DFT results

Q: What does SCAN give for ordered Sn0.25Si0.75O2 (Cmmm, orthorhombic) (ε_[100] = +1.2%, uniaxial)?
A: The energy relative to the unstrained structure is 1.755 meV/atom and the σ_uniaxial (tensile > 0) is 5.794 GPa.

Q: What does MACE-MPA-0 (machine-learned potential) give for PdPtNi2O4 (C2/m, monoclinic) (under biaxial strain of +2.4% in the (100) plane)?
A: The energy relative to the unstrained structure is 7.649 meV/atom and the mean in-plane stress (negative in compression) is 4.434 GPa.

Task: estimate the SevenNet-l3i5 (machine-learned potential) result for ordered InP0.8As0.2 (Imm2, orthorhombic) (ε_[010] = +1.5%, uniaxial).
Answer: energy relative to the unstrained structure 1.563 meV/atom and σ_uniaxial (tensile > 0) 1.229 GPa

Task: estimate the PET-OMAD-S (machine-learned potential) result for wurtzite ZnSe (P63mc) (-1.2% biaxial strain in the (10-10) plane).
Answer: energy relative to the unstrained structure 2.362 meV/atom and mean in-plane stress (negative in compression) -1.401 GPa

Q: What does PET-OMat-S (machine-learned potential) give for PdNi9Al2 (P4/mmm, tetragonal) (ε_biax = -3% in the (001) plane, all other strains zero)?
A: The energy relative to the unstrained structure is 28.52 meV/atom and the mean in-plane stress (negative in compression) is -14.53 GPa.

Task: estimate the MACE-MPA-0 (machine-learned potential) result for ordered Mg0.5Zn0.5O (Pmn21, orthorhombic) (ε_[001] = +1.5%, uniaxial).
Answer: energy relative to the unstrained structure 1.124 meV/atom and σ_uniaxial (tensile > 0) 2.008 GPa

Q: What does GFN1-xTB (tight binding) give for ordered Al0.75In0.25P (P-43m, cubic) (ε_[001] = -0.5%, uniaxial)?
A: The energy relative to the unstrained structure is 0.096 meV/atom and the σ_uniaxial (tensile > 0) is -0.278 GPa.

Q: What does vdW-DF-cx give for a freestanding sheet of ordered MoS1.5Se0.5 (under an in-plane biaxial strain of +1%)?
A: The energy relative to the unstrained structure is 2.675 meV/atom and the mean normal membrane stress (tension positive) is 1.595 N/m.